DFT results

CHGNet 0.3.0 (machine-learned potential) gives BeZn<sub>2</sub>Te<sub>3</sub> [No. 156] (under 1 GPa) (remark: without LO-TO splitting) a highest zone-center phonon frequency of 428 cm⁻¹.
HSE predicts that Sr<sub>2</sub>RuH<sub>6</sub> [No. 225] has a theoretical smallest direct gap of 3.714 eV.